Simulation summary

Calculations on rhombohedral Li3CuCl4 in R3m with r²SCAN yield a calculated E_g of 2.24 eV.

With r²SCAN, we obtain for orthorhombic In2Al2NAs3 in Amm2 a lowest zone-center optical phonon frequency (negative if imaginary) of 43.45 cm^-1.

With RS-DDH, we obtain for tetragonal Zn3S2Te in I-4m2 a calculated E_g (direct) of 2.157 eV.

Calculations on rhombohedral BiInSb2Te6 in R3m with rVV10 yield a lowest zone-center optical phonon frequency (negative if imaginary) of 19.26 cm^-1.

With SCAN+rVV10, we obtain for orthorhombic Sc2O2ClBr in Pmm2 a calculated E_g of 3.85 eV.

With r2SCAN+SOC, we obtain for Zn3Cd2In2S8 in F222 an atomic volume of 23.2 A^3/atom.

Calculations on trigonal Mn2FePt9 in P-3m1 with PET-OMat-S (machine-learned potential) yield a bulk modulus B_0 of 196 GPa.

With HSE, we obtain for orthorhombic Al4CS2O2 in Cmc21 a formation energy from the elements of -1.53 eV/atom.

With GW (G₀W₀@HSE06), we obtain for trigonal CdZn2S2Se in P3m1 a calculated E_g of 2.72 eV.

Calculations on cubic barium bromoiodide (BaIBr) in F-43m with vdW-DF yield a highest Γ-point phonon frequency of the simulation cell of 106.3 cm^-1 and an energy of mixing ΔE_mix (reference states: BaI2 and BaBr2, both in space group Fm-3m) of 30.68 meV/atom.

With r2SCAN+SOC, we obtain for Ba3Cd3SbAs2H3 in R3 a conduction-band effective mass of 0.17 m_0.

Calculations on PtPd2 in Cmcm with GGA-PBEsol yield a lowest zone-center optical phonon frequency (negative if imaginary) of 111.9 cm^-1.